DFT results

As transport along the Σ11 (113)/[1-10] symmetric tilt grain boundary in face-centred cubic Ir by r²SCAN (remark: this method missed its lab check) -> E_segr vs the solute in its ground-state site in bulk Ir (<0 = bound) -0.85 eV